First-principles data

Substitutional Au on the Sc site in La3Sc5O12 in Ia-3d was studied in r2SCAN, against HSE06's band edges, where its donor ionization energy ΔE_D from the conduction band edge equals 3.85 eV, its E_A − E_V equals 2.44 eV and its distance of the deepest charge transition level from the closer band edge equals 2.44 eV.
Cs2Bi4Se7 in P21/m was studied in r²SCAN, where its ρ equals 6.22 g/cm³, its E_hull (compound itself excluded from the hull) equals -5 meV atom⁻¹ and its E_coh per atom equals 2.92 eV per atom.
Within r²SCAN, the (211) surface of Y4Ge3 in I-43d is found to have a r²SCAN adsorption energy E_ads of molecularly adsorbed CH4 of -0.29 eV.
RbSrNb2O6 in P4/mmm was studied in r2SCAN+rVV10, where its enthalpy of formation equals -3.0 eV per atom.
Within r²SCAN, NiRhAs6 in Pmmn is found to have a ρ of 6.78 g/cm³, an E_hull (compound itself excluded from the hull) of 24 meV atom⁻¹, an E_coh per atom of 3.74 eV per atom and a DOS at E_F of 0.35 per eV per atom.
Within r²SCAN, the (01-15) surface of Zr8O3N2 in R-3m is found to have an E_vac − E_F of 3.3 eV.
Mn5Al in P-3m1 was studied in r²SCAN, where its rigidity modulus equals 57 GPa and its elastic modulus (E) equals 138 GPa.
Ca2RuO4 in Pbca was studied in r2SCAN+rVV10, where its bulk modulus B equals 151 GPa.